First-principles data

Task: estimate the r²SCAN+rVV10 result for the orthorhombic BaThO3(100) surface (#62).
Answer: surface energy 1.1 J/m²